{"compound": "aqueous [SeO2(OH)2]", "system": "tetrahedral, singlet", "method": "ωB97M-V/SMD//B3LYP-D4 with no outer waters", "intrinsic atomic orbital (IAO) charge of the Se atom [e]": 2.54, "mean partial charge per coordinated hydroxide in the intrinsic atomic orbital basis [e]": -0.33, "mean IAO partial charge per oxo oxygen [e]": -0.94, "charge of the most positive hydrogen atom in the intrinsic atomic orbital basis [e]": 0.449}